Q: What does DFT-r2SCAN give for Mg2CdHgS2Se2 (Pmm2) (-1.5% biaxial strain in the (010) plane) (remark: without LO-TO splitting)?
A: The highest-frequency Γ mode without LO–TO splitting is 349 cm⁻¹.

Task: estimate the mBEEF result for Ag$_{3}$Cd$_{2}$BiO$_{6}$ (C2/m, #12) (-3% biaxial strain in the (010) plane).
Answer: N(E) within ~0.4 eV of E$_{F}$ 0.183 states/eV per atom, elastic strain energy 18.95 meV atom⁻¹ and average in-plane stress (σ$_{xx}$ + σ$_{yy}$)/2 (tensile > 0) -6.316 GPa

Q: What does DFT (LDA) give for Ta$_{2}$WCu (Fm$\bar{3}$m, #225)?
A: The volume is 15.5 Å³/atom.

Task: estimate the DFT-r2SCAN result for cubic Ca₃AsBr₃ (Pm-3m).
Answer: ΔH$_{f}$ -2.13 eV/atom